Simulation summary

1. dicyanogen (C2N2) (Pbca, #61), (001)-plane biaxial strain: -2%: PET-OMat-S+D3(BJ) (machine-learned potential) strain energy per atom 0.608 meV per atom, mean in-plane stress σ_∥ (positive = tensile) -0.263 GPa
2. MnPd3Ag4 (Immm, #71), magnetic ordering: ferromagnetic: PBEsol total magnetic moment per atom 0.57 μ_B/atom
3. NbRuCoAl (F-43m, #216): PET-OMat-S (machine-learned potential) ΔE_f -0.46 eV/atom
4. Hf2PdS6 (P-1, #2): rev-vdW-DF2 (remark: doubtful) electron band mass 0.43 m0
5. Na3PuO4 (Fmmm, #69), (001)-plane biaxial strain: +2.4%: SOGGA maximum local spin moment 3.306 μB
6. SrMg2Ag (Cmcm, #63): PET-OMat-S (machine-learned potential) (remark: without LO-TO splitting) highest optical phonon frequency at Γ 211 cm-1
7. Ge3Sn8C (P3m1): MACE-MPA-0 (machine-learned potential) K_0 43 GPa
8. CrCuAl (I4mm): LAK (remark: not the ground state; doubtful) D(E) averaged from about 0.2 eV below to about 0.2 eV above E_F 0.536 states/eV per atom, mean Fermi speed 3.082 10⁵ m/s
9. orthorhombic AgCNS (Pnnm): PBEsol electron band mass 0.64 m0
10. Rh2CoAl3 (P4/mmm, #123): HSE06 D(E) averaged from about 0.2 eV below to about 0.2 eV above E_F 0.186 states/eV per atom, spin polarization near the Fermi level 39.09 %, maximum local spin moment 1.154 μB
11. Sc3CoGa3Ge2 (P-62m), +0.75% uniaxial strain along [1-100]: HSE06 D(E) averaged from about 0.2 eV below to about 0.2 eV above E_F 0.208 states/eV per atom, strain energy per atom 0.474 meV per atom, uniaxial stress (+ tensile, − compressive) 1.233 GPa
12. Au3Ga (Immm, #71): MACE-MPA-0 (machine-learned potential) (remark: doubtful: it relaxed to a cell whose proportions differ from the given one's by over 8%) ΔE_f -0.09 eV/atom
13. Cr3Si-type Nb3Si, (111)-plane biaxial strain: +2.4%: vdW-DF2 reflectance at 589 nm 59.62 %, refractive index at a wavelength of 589 nm 3.899, Im(ñ) at 589 nm 3.824, refractive index at a wavelength of 193 nm 1.861, Im(ñ) at 193 nm 2.881
14. Ti4CdAg (Pmmn): HSE06 minimum optical phonon frequency ω_min at the Γ point (imaginary modes negative) 59.20 cm-1
15. Sn2Ge2As3P (C2, #5): MACE-MPA-0 (machine-learned potential) minimum optical phonon frequency ω_min at the Γ point (imaginary modes negative) 29.81 cm-1
16. Sc5Fe4Ga (P4/mmm, #123): vdW-DF2 V/N 16.9 Å³/atom